DFT results

Compound; Space group; System; Theory; Remark; Result
triclinic Mg2Cd2AsSe2I; P1, #1; -; r²SCAN; -; "hole mass (harmonic mean over directions) 0.519 m_e; energy of mixing from Cd4AsSe2I and Mg4AsSe2I in the I-4 structure -7.507 meV/atom"
rock-salt InAs; Fm-3m, #225; S dopant on an As site, 1 out of 16; GGA-PBEsol; -; substitution energy -1.24 eV
orthorhombic Pd6Al5; Immm, #71; -; r²SCAN; -; density of states within about 0.4 eV of the Fermi level 0.344 states/eV per atom
Ca3InGa; -; (001)-oriented slab, approximately 8 Å in thickness, {110}-oriented in the parent tetragonal frame, barium in place of the outermost calcium; HSE; -; theoretical band gap 0.00 eV
hexagonal NaBC; P6_3/mmc, #194; (11-20)-oriented surface, 8.4 Å thick; HISS; -; ionization energy 3.39 eV
Ca3MgAg2; P4/mmm; neutral Mg vacancy, 24-atom cell, from the pure elements; r2SCAN+SOC; doubtful: it includes the strain energy of another functional's geometry; formation energy 0.76 eV
tetragonal YPt2Cu; I4/mmm, #139; (100)-oriented surface, 6.1 Å thick; r²SCAN; doubtful; density of states within about 0.2 eV of the Fermi level 0.449 states/eV per atom
AgCd2AlS4; I-42m; -; GGA-PBEsol; -; "density 4.465 g/cm³; mean distance to the nearest neighbour 2.361 Å; lattice constant a 5.736 Å; lattice constant c 11.03 Å; mean distance from Cd to its 4 nearest neighbours 2.520 Å"
LaPtPdGa2; Cmme; Ag substituting for Pt, 1 in 6; optB88-vdW; doubtful: it includes the strain energy of another functional's geometry; substitution energy 1.75 eV
cubic Ti2CrIr; Fm-3m, #225; (110)-oriented surface, 6.4 Å thick; PET-OMat-S (machine-learned potential); -; surface energy 2.26 J/m2
rhombohedral AuSn2Sb; R-3m, #166; (11-20)-oriented surface, 8.4 Å thick; TM; doubtful: it includes the strain energy of another functional's geometry; surface energy 0.67 J/m2
TaRhCoZn; I-4m2; (100) surface, 4.0 Å film; r²SCAN; -; work function 4.70 eV
hexagonal Ba2PtCuSb2; P-6m2, #187; Ge dopant on a Sb site (next to 3 Pt), 1 out of 8; HSE; -; substitution energy 0.95 eV
tetragonal Fe5Co4Ni; P4/m, #83; -; r²SCAN; -; theoretical band gap 0.00 eV
monoclinic Sr2Mg2Ag3AuZn2; C2, #5; -; PET-MAD-S 1.6 (machine-learned potential); -; formation energy -0.31 eV/atom
Ga5NPAs3; Cm; neutral H interstitial, 30-atom cell, from the pure elements; r2SCAN+D4; -; formation energy -0.09 eV
monoclinic Rb3K3Cd6As4P2; C2/m, #12; -; HSE; -; energy of mixing from RbKCd2P2 and RbKCd2As2 in the P-3m1 structure 0.052 meV/atom
NbV2Mo; P4/mmm; neutral Mo vacancy, 32-atom cell; GAM; -; density of states within about 0.4 eV of the Fermi level 1.364 states/eV per atom
rhombohedral Mg2ScTaO6; R3, #146; -; r²SCAN; -; "lattice constant a 5.201 Å; lattice constant c 14.05 Å"
tetragonal Zr2Pd9Ge; P4/mmm, #123; -; r2SCAN+SOC; -; density of states within about 0.4 eV of the Fermi level 0.211 states/eV per atom
orthorhombic Ca2CuO3; Immm, #71; Zr dopant on a Cu site, 11.1% Zr substitution; HSE; doubtful: the cell isn't fully relaxed; density of states within about 0.4 eV of the Fermi level 0.162 states/eV per atom
tetragonal Zr4CuP; P4/mcc, #124; neutral Cu-site vacancy, 24-atom cell, chemical potentials of the pure elements; optB88-vdW; doubtful: it includes the strain energy of another functional's geometry; formation energy 1.43 eV
WC-type MoC; -; Si dopant on a C site, 1 out of 18; r²SCAN; -; substitution energy 2.78 eV
G-phase MnAl12; -; Cr dopant on an Al site, 1 out of 24; mTASK; doubtful: the cells may be in different spin or electronic states, so their differences needn't come from the stated change; "density of states within about 0.4 eV of the Fermi level 0.355 states/eV per atom; net spin moment of the cell 6.887 μB"